Calculated properties

When P substituting on the Al site at the (211) twin interface in the θ phase CuAl$_{2}$ (substituting for Al 1.9 Å from the boundary plane, one solute atom per 0.74 nm²) is calculated with r²SCAN (remark: not checked against measurements; the solute relaxes over 1 Å off that site), the impurity segregation energy with respect to a substitutional lattice site in bulk CuAl$_{2}$ (negative if bound) is -0.34 eV.